First-principles data

C4H4O2 (space group P-1), at 4 GPa | rVV10 (remark: doubtful) | hole mass (harmonic mean over directions): 2.126 m_e
VMn2Si (space group P4/mmm), -1.5% equibiaxial strain in (001) | PBEsol | density of states within about 0.2 eV of the Fermi level: 0.865 states/eV per atom | mean Fermi velocity: 2.410 10⁵ m/s | spin polarisation near the Fermi level: -38.55 % | largest spin moment on one atom: 0.446 μB | magnetocrystalline anisotropy (positive for an easy axis): 0.012 meV/atom | magnetocrystalline anisotropy per volume (positive for an easy axis): 0.177 MJ/m³
MoSn2S4Se2 (space group P-3m1) | LDA | density of states within about 0.2 eV of the Fermi level: 0.293 states/eV per atom
Hf2AuAg (space group Pmma) | PBEsol | formation energy: -0.38 eV per atom
Li3CoC4 (space group Immm) | PBEsol | longitudinal speed of sound in a polycrystal: 7.113 km/s | transverse speed of sound in a polycrystal: 4.252 km/s | elastic Debye temperature: 655.3 K
V2Mn3CoPb2 (space group R3m) | MACE-MPA-0 (machine-learned potential) | formation energy: 0.30 eV per atom
MnF3 (space group C2/c), up-up-down-down magnetic structure | vdW-DF-cx+U (remark: doubtful: it relaxed to a cell whose proportions differ from the given one's by over 8%) | net magnetic moment: 0.00 μB per atom
MoPt2Al4 (space group R-3m) | PBEsol+DMFT | largest lasting moment of a d shell in the paramagnet: 0.456 μB | largest instantaneous moment of a d shell: 1.798 μB | mass enhancement of the quasiparticles: 1.213